DFT results

Nb₂S (No. 12) by PBEsol -> density of states within about 0.4 eV of the Fermi level 0.602 states/eV per atom
LaAuOS (Cmme), neutral Ar interstitial, 32-atom cell by HSE06 -> computed widest gap near the Fermi level 1.838 eV, computed gap between filled and empty levels 1.838 eV
HgZn4S4Se (Imm2) by MS0 -> computed smallest direct gap 1.489 eV
BaSiTe₃ (010) surface (No. 2), 7.7 Å thick by PBEsol+D3(BJ) -> computed smallest direct gap 1.308 eV
ordered Hf₀.₅Zr₁.₅SnN (No. 156) by MS0 (remark: doubtful) -> density of states within about 0.4 eV of the Fermi level 0.459 states/eV per atom
NiSi (Pmmn), (100) surface, 8.8 Å film by WC (remark: doubtful: it includes the strain energy of another functional's geometry) -> surface energy 1.75 J/m²
TiRh₂Al₃ (No. 123) by r²SCAN -> lattice constant a 2.946 Å, lattice constant c 9.808 Å, density 6.527 g/cm³, mean distance to the nearest neighbour 2.610 Å, shortest distance between two atoms 2.568 Å
Sc₄PdNi₂Cu (No. 166), neutral copper antisite on the scandium site (next to 3 Cu, 4 Ni and 1 Pd), 32-site supercell by r²SCAN -> density of states within about 0.4 eV of the Fermi level 0.630 states/eV per atom
Zn₂In₂S₅ (No. 160), ultrathin sheet, 1L nanosheet by PBEsol+D3 (remark: doubtful) -> work function 7.10 eV
ordered In₀.₂Ga₀.₈As₀.₄Sb₀.₆ (No. 160) by LDA -> density of states within about 0.2 eV of the Fermi level 0.031 states/eV per atom
TlCl (001) surface (No. 225), 12.7 Å thick by HSE06 -> computed band gap 3.92 eV; vs experiment: bulk TlCl (CsCl structure, Pm-3m): band gap 3.25 eV (4.2 K, indirect, X6+ to R6-)
TlFeBr₃ (010) surface (No. 62), 3.8 Å thick by r²SCAN -> largest spin moment on one atom 3.522 μB